| formula | system | theory | remark | result |
|---|---|---|---|---|
| C2H2 adsorbed on bare α-Al2O3(0001) | coverage 0.73 per nm², intact | ωB97M-V//r²SCAN+rVV10 | - | ΔE$_{ads}$ (negative means binding) -0.96 eV |
| N2H4 adsorbed on Mo(110) precovered with 1.1 PhEt per nm² | 1.75 nm² cell, PhEt: ethylbenzene | rev-vdW-DF2 | this method missed its lab check on clean surfaces | binding energy to the surface (negative if bound) -1.55 eV |
| cyclo[CH2CH2CH2CHCH] adsorbed on Si-terminated hexagonal MoSi2(10-11) | - | RPBE//rev-vdW-DF2 | the same calculation in rev-vdW-DF2 missed its lab check | binding energy to the surface (negative if bound) -0.52 eV; formation energy w.r.t. CH$_{4}$(g) + H$_{2}$(g) 4.85 eV |
| SiMe3(OEt) adsorbed on Ru(0001), with a full layer of H in fcc hollows | coverage 0.99 per nm², intact | r²SCAN+rVV10 | not checked against measurements | ΔE$_{ads}$ (negative means binding) -0.60 eV |
| TiBr$_{4}$ adsorbed on the (131) surface of C54-phase TiSi$_{2}$ with mixed Si/Ti termination (lattice parameters a < b < c) | - | rev-vdW-DF2 | this method missed its lab check; some starts fell apart, so it may be short-lived | binding energy to the surface (negative if bound) -3.56 eV; formation energy E$_{f}$ with respect to solid titanium and gaseous HBr and H$_{2}$ -8.45 eV |
| AlMe3 adsorbed on α-cristobalite SiO2(101) with 4.9 Si-CH3 per nm² | coverage 0.61 per nm², intact | CCSD(T)-corrected RPA+rSE//r²SCAN+rVV10 | not checked against measurements; counts from the monomer, though the vapour can be largely dimers | ΔE$_{ads}$ (negative means binding) -0.37 eV |
| Cu(Me-amd) adsorbed on Cu(111) | Me-amd: N,N'-dimethylacetamidinate | rev-vdW-DF2 | this method missed its lab check | binding energy to the surface (negative if bound) -3.00 eV; formation energy (reference phases: Cu(s), CH$_{4}$(g), NH$_{3}$(g), H$_{2}$(g)) 4.51 eV |
| adsorbed NO on hydroxylated anatase-TiO$_{2}$(001), 4.7 terminal OH/nm² | coverage 0.78 per nm², intact | rev-vdW-DF2//r²SCAN+rVV10 | not checked against measurements; the real surface's reconstruction is left out | ΔE$_{ads}$ (negative means binding) -0.24 eV |